SCAN predicts that SiTe2 (space group I4/mcm) has an electronic DOS in a window of about ±0.2 eV centered on the Fermi energy of 0.310 states/eV per atom. PBEsol gives BiInO2 (space group C2/c) an electronic DOS in a window of about ±0.2 eV centered on the Fermi energy of 0.141 states/eV per atom.